DFT results

- K5NaSe3 (P-62m): HSE06@PBE calculated smallest direct gap 1.980 eV
- V$_{3}$Co$_{2}$NiSi$_{3}$ (P3m1), +1.6% uniaxial strain along [1-100], other dimensions held: PBE mean distance to the nearest neighbour 2.344 Å, shortest distance from Ni to its first shell of neighbours 2.347 Å, longest distance from Ni to its first shell of neighbours 2.584 Å
- LaRu3As2 (P6/mmm), -1.6% biaxial strain in the (0001) plane: PBEsol (remark: doubtful) energy relative to the unstrained cell 7.591 meV/atom
- HfPdNi (Pnma), at 10 GPa: LDA volume 14.1 Å³ per atom